Ag2CdGeSe2Te2 (C2) | r2SCAN | shortest distance from Te to its first shell of neighbours: 2.616 Å | longest distance from Te to its first shell of neighbours: 2.857 Å